## trigonal ordered In0.5Al0.5Sb [P3m1, trigonal], +2% [11-20] uniaxial strain
PET-OMAD-S (machine-learned potential) results
lowest zone-centre optic mode frequency (negative when imaginary): 37.27 cm-1

## orthorhombic SnO [Pmn2_1, orthorhombic], +1% [001] uniaxial strain
PET-OMat-S+D3(BJ) (machine-learned potential) results
lowest zone-centre optic mode frequency (negative when imaginary): 97.30 cm-1

## trigonal NbWSSe3 [P3m1, trigonal]
GFN1-xTB (tight binding) results
lowest zone-centre optic mode frequency (negative when imaginary): 13.98 cm-1

## rhombohedral YInN2 [R-3m, rhombohedral]
PBEsol results
lowest zone-centre optic mode frequency (negative when imaginary): 108.5 cm-1
orientationally averaged electronic relative permittivity ε_r,∞: 8.825
orientationally averaged refractive index in the long-wavelength limit: 2.971